Computed values

With DFT (PBEsol), we obtain for La1 S3 Se2 Te1 Tl3 Y2 [Cm] a ΔE_f of -1.38 eV/atom.
With r2SCAN meta-GGA, we obtain for PtZnAg2 [P4mm] a ΔE_f of -0.21 eV/atom.
Calculations on TaVCN [Imm2] with HSE06 hybrid DFT (remark: doubtful: it includes the strain energy of another functional's geometry) yield a ΔE_f of -0.69 eV/atom.
With DFT (PBEsol), we obtain for the Mo-Ti-Al compound MoTiAl₂ [P4/mmm] a ΔE_f of -0.31 eV/atom.
With vdW-DF-cx, we obtain for Ga4S4TeSe [Imm2] (remark: doubtful: it includes the strain energy of another functional's geometry) a ΔE_f of -0.66 eV/atom.
Calculations on Ge1 Si3 Ta1 W1 [Amm2] with TM (remark: doubtful: it includes the strain energy of another functional's geometry) yield a ΔE_f of -0.46 eV/atom.
Calculations on Ga2 In2 S3 Te1 [Cm] with rVV10 yield a ΔE_f of -0.55 eV/atom.
Calculations on hexagonal zirconium monophosphide [P6₃/mmc] with r2SCAN meta-GGA yield a ΔE_f of -1.57 eV/atom.